Calculated properties

At the r²SCAN level, AgPdIn2Bi2 (space group F222) shows a lowest zone-centre optic mode frequency (negative when imaginary) of 38.27 cm-1.
At the PBEsol level, Cr4Ni (space group Fmmm, no. 69) shows a near-Fermi-level density of states (DOS, window half-width ≈ 0.4 eV) of 0.922 states/eV per atom.
At the MS2 level, Zr3RhCu2Al3 (space group P-62m, no. 189) shows a near-Fermi-level density of states (DOS, window half-width ≈ 0.2 eV) of 0.763 states/eV per atom.
At the r²SCAN level, Hf2C (space group P42/mnm) shows a c-axis resistivity scaling figure of merit (ρ_0λ) of 9.724 10⁻¹⁶ Ω m².